{"formula": "the reaction Ru(CH2CHCHCH2)(PhEt)* + O* → Ru(PhEt)* + CH2CHCHCH2O* on Ru(0001) precovered with 7.5 O per nm²", "case": "1.59 nm² cell, PhEt: ethylbenzene", "xc": "RPBE//rev-vdW-DF2", "remark": "the barrier may be far too high, as the path may not begin at the reactant's lowest pose; the clean surface was searched harder than the layer; only an estimate, as no saddle converged; the clean surface's cell may differ in width; the clean surface's value is doubtful; it binds differently on the clean surface", "energy of the transition state less that on the clean surface, both relative to the gas [eV]": 1.34}
{"formula": "reaction Ta((CH3)3CN)(N(CH3)2)* → Ta(N(CH3)2)* + (CH3)3CN* on Al-terminated Al3Ta(110) precovered with 17.2 Al per nm²", "case": "simulation cell of 1.4 nm² in the surface plane", "xc": "RPBE//rev-vdW-DF2", "remark": "the barrier may be too high, as the path starts above the reactants' lowest state; the saddle has no imaginary mode on a rigid slab; the surface itself rearranges; a lower path, on which other bonds change too, may exist", "energy of the transition state less that on the clean surface, both relative to the gas [eV]": -0.20}
{"formula": "reaction Rh(EtCp)(cod)* → Rh(cyclo[CCH2CH2CHCHCH2CH2CH])(EtCp)* + H* on Rh(211) precovered with 1.1 (EtCp) per nm²", "case": "1.78 nm² cell, cod: 1,5-cyclooctadiene", "xc": "RPBE//rev-vdW-DF2", "remark": "DFT didn't follow the whole path; it binds differently on the clean surface", "energy of the transition state less that on the clean surface, both relative to the gas [eV]": 1.14}
{"formula": "dissociation of adsorbed CH3CH2I into adsorbed C2H5 and I on Mo(110) with 1.7 preadsorbed ethylbenzene molecules per nm²", "case": "1.75 nm² cell, PhEt: ethylbenzene", "xc": "r2SCAN+rVV10//rev-vdW-DF2", "remark": "the same calculation in rev-vdW-DF2 missed its lab check on clean surfaces' barriers; a structure isn't fully relaxed; the search may have missed a lower arrangement of the layer; the clean surface's cell may differ in width", "energy of the transition state less that on the clean surface, both relative to the gas [eV]": 0.00}
{"formula": "the reaction RuO4* → RuO3* + O* on Ru/Si-terminated CsCl-type RuSi(110) precovered with 12.3 O per nm²", "case": "0.97 nm² cell", "xc": "rev-vdW-DF2", "remark": "this method missed its lab check on clean surfaces' barriers; the layer has a lower arrangement that the search missed; the barrier may be too high, as the path starts above the reactants' lowest state; the surface itself rearranges; the layer rearranges into a higher form than its reference, and a lower one may exist; the search may have missed a lower arrangement of the layer; may include a further rebuilding of the surface; an earlier saddle may be higher", "energy of the transition state less that on the clean surface, both relative to the gas [eV]": 0.31}
{"formula": "SiH3–Cl bond-breaking step SiH3Cl* → SiH3* + Cl* on Si-terminated TaSi2(10-12) with 3.9 N(CH3)2 nm⁻² preadsorbed", "case": "simulation cell of 1.53 nm² in the surface plane", "xc": "rev-vdW-DF2", "remark": "this method missed its lab check on clean surfaces' barriers; the layer rearranges into a higher form than its reference, and a lower one may exist; it binds differently on the clean surface", "energy of the transition state less that on the clean surface, both relative to the gas [eV]": 1.35}
{"formula": "TiI3–I bond-breaking step TiI4* → TiI3* + I* on Al-terminated Al3Ti(110) with 5.7 C2H5 nm⁻² preadsorbed", "case": "simulation cell of 1.4 nm² in the surface plane", "xc": "optB88-vdW//rev-vdW-DF2", "remark": "the same calculation in rev-vdW-DF2 missed its lab check on clean surfaces' barriers; the saddle has no imaginary mode on a rigid slab; the program warned about an electronic state; the layer rearranges into a higher form than its reference, and a lower one may exist; it binds differently on the clean surface", "energy of the transition state less that on the clean surface, both relative to the gas [eV]": 2.69}
{"formula": "H abstraction from (CH3)2NNH2* forming CH3N(CH2)NH2* and H* on Ir(111) functionalized with 3.1 acac per nm²", "case": "1.61 nm² cell, acac: acetylacetonate", "xc": "optB88-vdW//rev-vdW-DF2", "remark": "the same calculation in rev-vdW-DF2 missed its lab check on clean surfaces' barriers; the layer has a lower arrangement that the search missed; the layer rearranges into a higher form than its reference, and a lower one may exist; the search may have missed a lower arrangement of the layer; it binds differently on the clean surface; the clean surface's cell may differ in width", "energy of the transition state less that on the clean surface, both relative to the gas [eV]": 1.62}
{"formula": "Al(CH3)3* → Al(CH3)2* + CH3* over Al3Sc(111) terminated by Al and Sc, acac precoverage 2.5 nm⁻²", "case": "2.03 nm² cell, acac: acetylacetonate", "xc": "optB88-vdW//rev-vdW-DF2", "remark": "the same calculation in rev-vdW-DF2 missed its lab check on clean surfaces' barriers; the layer rearranges into a higher form than its reference, and a lower one may exist; it binds differently on the clean surface; the clean surface's cell may differ in width", "energy of the transition state less that on the clean surface, both relative to the gas [eV]": 0.49}
{"formula": "Si2Cl6* → 2 SiCl3* on Si-terminated C54 TiSi2(111) with 8.8 CH3/nm² preadsorbed", "case": "simulation cell of 1.36 nm² in the surface plane", "xc": "optB88-vdW//rev-vdW-DF2", "remark": "the same calculation in rev-vdW-DF2 missed its lab check on clean surfaces' barriers; the surface itself rearranges; the layer rearranges into a higher form than its reference, and a lower one may exist; may include a further rebuilding of the surface; only an estimate, as no saddle converged; the clean surface's value is doubtful", "energy of the transition state less that on the clean surface, both relative to the gas [eV]": 3.98}
{"formula": "the reaction Ni(acac)2* → Ni(CH3C(O)CHC(CH2)O)(acac)* + H* on Ni/Si-terminated NiSi(111) precovered with 2.6 H per nm²", "case": "1.54 nm² cell, acac: acetylacetonate", "xc": "r2SCAN+rVV10//rev-vdW-DF2", "remark": "the same calculation in rev-vdW-DF2 missed its lab check on clean surfaces' barriers; it binds differently on the clean surface", "energy of the transition state less that on the clean surface, both relative to the gas [eV]": 0.87}
{"formula": "reaction AlH3(N(CH3)3)* → AlH2(N(CH3)3)* + H* on Al-terminated RuAl(100) precovered with 2.5 Me-amd per nm²", "case": "1.61 nm² cell, Me-amd: N,N'-dimethylacetamidinate", "xc": "r2SCAN+rVV10//rev-vdW-DF2", "remark": "the same calculation in rev-vdW-DF2 missed its lab check on clean surfaces' barriers; the clean surface's cell may differ in width", "energy of the transition state less that on the clean surface, both relative to the gas [eV]": 0.44}
{"formula": "reaction SiH3N(CH3)2* → N(CH3)2* + SiH3* on Ni-terminated δ-Ni2Si(100) (axes b < a < c) precovered with 13.4 Si per nm²", "case": "simulation cell of 1.05 nm² in the surface plane", "xc": "r2SCAN+rVV10//rev-vdW-DF2", "remark": "the same calculation in rev-vdW-DF2 missed its lab check on clean surfaces' barriers; the surface itself rearranges; it binds differently on the clean surface", "energy of the transition state less that on the clean surface, both relative to the gas [eV]": 0.87}
{"formula": "the reaction Rh(CO)* → Rh* + CO* on Si-terminated MnP-type RhSi(011) (axes b < a < c) precovered with 15.2 Si per nm²", "case": "1.58 nm² cell", "xc": "r2SCAN+rVV10//rev-vdW-DF2", "remark": "the same calculation in rev-vdW-DF2 missed its lab check on clean surfaces' barriers; the surface itself rearranges; the clean surface was searched harder than the layer; the top lies below the separated reactants or products", "energy of the transition state less that on the clean surface, both relative to the gas [eV]": -1.37}
{"formula": "dissociation of adsorbed SiH2I2 into adsorbed SiH2I and adsorbed I on the Si-terminated (110) surface of Mo3Si precovered with 5.9 I per nm²", "case": "simulation cell of 1.35 nm² in the surface plane", "xc": "rev-vdW-DF2", "remark": "this method missed its lab check on clean surfaces' barriers; only an estimate, as no saddle converged; it binds differently on the clean surface", "energy of the transition state less that on the clean surface, both relative to the gas [eV]": 3.00}
{"formula": "surface reaction SiH2I2* → SiH2I* + I* on silicon-terminated CoSi2(111) precovered with 1.3 iPr-amd/nm²", "case": "1.49 nm² cell, iPr-amd: N,N'-diisopropylacetamidinate", "xc": "RPBE//rev-vdW-DF2", "remark": "the clean surface's cell may differ in width; it binds differently on the clean surface", "energy of the transition state less that on the clean surface, both relative to the gas [eV]": 1.03}
{"formula": "reaction SiCl4* → SiCl3* + Cl* on Si-terminated PtSi(011) (axes b < a < c) precovered with 3.8 CH3 per nm²", "case": "simulation cell of 1.58 nm² in the surface plane", "xc": "RPBE//rev-vdW-DF2", "remark": "the saddle is mainly another motion than the bond's breaking; it binds differently on the clean surface", "energy of the transition state less that on the clean surface, both relative to the gas [eV]": 0.07}
{"formula": "SiH3CH3(a) → SiH2CH3(a) + H(a) on Si-terminated t-MoSi2(112) predosed to a coverage of 16.9 F atoms/nm²", "case": "simulation cell of 1.24 nm² in the surface plane", "xc": "r2SCAN+rVV10//rev-vdW-DF2", "remark": "the same calculation in rev-vdW-DF2 missed its lab check on clean surfaces' barriers; the layer has a lower arrangement that the search missed; the surface itself rearranges; the layer rearranges into a higher form than its reference, and a lower one may exist; may include a further rebuilding of the surface; only an estimate, as no saddle converged; it binds differently on the clean surface", "energy of the transition state less that on the clean surface, both relative to the gas [eV]": 1.18}
{"formula": "SiH3CH3* → SiH2CH3* + H* on Si-precovered Co/Si-terminated CoSi(100) (13.7 Si/nm²)", "case": "simulation cell of 1.17 nm² in the surface plane", "xc": "RPBE//rev-vdW-DF2", "remark": "it binds differently on the clean surface", "energy of the transition state less that on the clean surface, both relative to the gas [eV]": 1.23}
{"formula": "splitting of surface-bound AlI3 into surface-bound AlI2 and I on the Al/Ir-terminated (110) face of IrAl already carrying 9.8 adsorbed fluorine atoms per square nanometer", "case": "simulation cell of 1.02 nm² in the surface plane", "xc": "RPBE//rev-vdW-DF2", "remark": "the layer has a lower arrangement that the search missed; the barrier may be too high, as the path starts above the reactants' lowest state; the saddle has no imaginary mode on a rigid slab; the surface itself rearranges; the layer rearranges into a higher form than its reference, and a lower one may exist; the search may have missed a lower arrangement of the layer; may include a further rebuilding of the surface; the clean surface's value is doubtful", "energy of the transition state less that on the clean surface, both relative to the gas [eV]": 0.58}
{"formula": "reaction Ni(CH2CHCH2)(Cp)* → Ni(CH2CHCH2)* + (Cp)* on Al/Ni-terminated NiAl(110) precovered with 2.1 CH3CH(CH2)CH3 per nm²", "case": "simulation cell of 0.94 nm² in the surface plane", "xc": "r2SCAN+rVV10//rev-vdW-DF2", "remark": "the same calculation in rev-vdW-DF2 missed its lab check on clean surfaces' barriers; DFT didn't follow the whole path; the clean surface's value is doubtful; it binds differently on the clean surface", "energy of the transition state less that on the clean surface, both relative to the gas [eV]": -0.56}
{"formula": "the reaction Cu(Me-amd)* → Cu* + Me-amd* on Al-terminated θ-CuAl2(001) precovered with 21.9 Cu per nm²", "case": "1.46 nm² cell, Me-amd: N,N'-dimethylacetamidinate", "xc": "optB88-vdW//rev-vdW-DF2", "remark": "the same calculation in rev-vdW-DF2 missed its lab check on clean surfaces' barriers; the layer has a lower arrangement that the search missed; the barrier may be too high, as the path starts above the reactants' lowest state; the surface itself rearranges; counts from the reactant's rearranged layer; the top may be too high, as its layer is in a higher form than the reactant's; the layer is metastable; the clean surface was searched harder than the layer; the clean surface's value is doubtful", "energy of the transition state less that on the clean surface, both relative to the gas [eV]": 0.54}
{"formula": "SiH3N(CH3)2(ads) → N(CH3)2(ads) + SiH3(ads) on NbSi2(10-12) (Si termination, Nb precoverage 16.9 nm⁻²)", "case": "simulation cell of 1.53 nm² in the surface plane", "xc": "r2SCAN+rVV10//rev-vdW-DF2", "remark": "the same calculation in rev-vdW-DF2 missed its lab check on clean surfaces' barriers; the surface itself rearranges; counts from the reactant's rearranged layer; the layer is metastable; only an estimate, as no saddle converged; the clean surface's value is doubtful", "energy of the transition state less that on the clean surface, both relative to the gas [eV]": -1.90}